We ran DFT-r2SCAN on trigonal V3MoGa2C2 (space group P3m1, #156) and found that its volume-normalised absorption cross-section of a small spherical particle in water over 400–700 nm is 11 μm²/μm³ and its volume-normalised absorption cross-section of a small spherical particle in water over 700–1350 nm is 5.7 μm²/μm³. We ran DFT-r2SCAN on hexagonal AgAuZn (space group P-6m2, #187) and found that its volume-normalised absorption cross-section of a small spherical particle in water over 400–700 nm is 25 μm²/μm³ and its volume-normalised absorption cross-section of a small spherical particle in water over 700–1350 nm is 2.5 μm²/μm³. We ran DFT-r2SCAN on orthorhombic Pt2Cu3Zn3 (space group Pmmm, #47) and found that its volume-normalised absorption cross-section of a small spherical particle in water over 400–700 nm is 22 μm²/μm³ and its volume-normalised absorption cross-section of a small spherical particle in water over 700–1350 nm is 3.5 μm²/μm³. When monoclinic Sr2Zn3Al2 (space group C2/m, #12) is calculated with DFT-r2SCAN, the volume-normalised absorption cross-section of a small spherical particle in water over 400–700 nm is 16 μm²/μm³ and the volume-normalised absorption cross-section of a small spherical particle in water over 700–1350 nm is 5.0 μm²/μm³. We ran DFT-r2SCAN on Mg4Ag15Al (space group P4/mmm) and found that its volume-normalised absorption cross-section of a small spherical particle in water over 400–700 nm is 28 μm²/μm³ and its volume-normalised absorption cross-section of a small spherical particle in water over 700–1350 nm is 0.56 μm²/μm³. When Ti4GePN2 (space group P-6m2) is calculated with DFT-r2SCAN, the volume-normalised absorption cross-section of a small spherical particle in water over 400–700 nm is 15 μm²/μm³ and the volume-normalised absorption cross-section of a small spherical particle in water over 700–1350 nm is 4.9 μm²/μm³. We ran DFT-r2SCAN on rhombohedral La4Zn2GaAl (space group R-3m, #166) and found that its volume-normalised absorption cross-section of a small spherical particle in water over 400–700 nm is 15 μm²/μm³ and its volume-normalised absorption cross-section of a small spherical particle in water over 700–1350 nm is 4.0 μm²/μm³. When hexagonal Sc4Pt2Sn (space group P63/mmc, #194) is calculated with DFT-r2SCAN, the volume-normalised absorption cross-section of a small spherical particle in water over 400–700 nm is 19 μm²/μm³ and the volume-normalised absorption cross-section of a small spherical particle in water over 700–1350 nm is 6.7 μm²/μm³. When hexagonal NbNiGa (space group P-6m2, #187) is calculated with DFT-r2SCAN, the volume-normalised absorption cross-section of a small spherical particle in water over 400–700 nm is 12 μm²/μm³ and the volume-normalised absorption cross-section of a small spherical particle in water over 700–1350 nm is 3.9 μm²/μm³. When La2PtGa7 (space group P4mm) is calculated with DFT-r2SCAN, the volume-normalised absorption cross-section of a small spherical particle in water over 400–700 nm is 12 μm²/μm³ and the volume-normalised absorption cross-section of a small spherical particle in water over 700–1350 nm is 4.3 μm²/μm³. When YPd4Au3O12 (space group Im-3) is calculated with DFT-r2SCAN, the volume-normalised absorption cross-section of a small spherical particle in water over 400–700 nm is 17 μm²/μm³ and the volume-normalised absorption cross-section of a small spherical particle in water over 700–1350 nm is 13 μm²/μm³. We ran DFT-r2SCAN on Pd8AlGe2 (space group Immm) and found that its volume-normalised absorption cross-section of a small spherical particle in water over 400–700 nm is 17 μm²/μm³ and its volume-normalised absorption cross-section of a small spherical particle in water over 700–1350 nm is 4.5 μm²/μm³.